[binary-encounter-Bethe (BEB) theory on G0W0 levels//ωB97X-D3(BJ)] gaseous GeH2(NH3), name: amminedihydridogermanium (remark: not checked against measurements): 50 eV total electron ionisation (EI) cross-section = 8.81 Å², 70 eV total electron ionisation (EI) cross-section = 8.71 Å², 100 eV total electron ionisation (EI) cross-section = 8.03 Å², 200 eV total electron ionisation (EI) cross-section = 5.93 Å², 500 eV total electron ionisation (EI) cross-section = 3.30 Å², 1000 eV total electron ionisation (EI) cross-section = 1.96 Å²
[binary-encounter-Bethe (BEB) theory on G0W0 levels//ωB97X-D3(BJ)] gaseous BMe2(PH3), name: dimethyl(phosphine)boron (remark: not checked against measurements): 50 eV total electron ionisation (EI) cross-section = 14.3 Å², 70 eV total electron ionisation (EI) cross-section = 14.6 Å², 100 eV total electron ionisation (EI) cross-section = 13.7 Å², 200 eV total electron ionisation (EI) cross-section = 10.4 Å², 500 eV total electron ionisation (EI) cross-section = 5.85 Å², 1000 eV total electron ionisation (EI) cross-section = 3.49 Å²
[binary-encounter-Bethe (BEB) theory on G0W0 levels//ωB97X-D3(BJ)] gaseous GeHMe2, name: hydridodimethylgermanium (remark: not checked against measurements): 50 eV total electron ionisation (EI) cross-section = 10.7 Å², 70 eV total electron ionisation (EI) cross-section = 10.9 Å², 100 eV total electron ionisation (EI) cross-section = 10.2 Å², 200 eV total electron ionisation (EI) cross-section = 7.73 Å², 500 eV total electron ionisation (EI) cross-section = 4.36 Å², 1000 eV total electron ionisation (EI) cross-section = 2.60 Å²
[binary-encounter-Bethe (BEB) theory on G0W0 levels//ωB97X-D3(BJ)] gaseous Mo(CO)2, name: dicarbonylmolybdenum (remark: not checked against measurements; a ground state's spin is unsure): 50 eV total electron ionisation (EI) cross-section = 13.0 Å², 70 eV total electron ionisation (EI) cross-section = 13.7 Å², 100 eV total electron ionisation (EI) cross-section = 13.4 Å², 200 eV total electron ionisation (EI) cross-section = 10.8 Å², 500 eV total electron ionisation (EI) cross-section = 6.50 Å², 1000 eV total electron ionisation (EI) cross-section = 3.98 Å²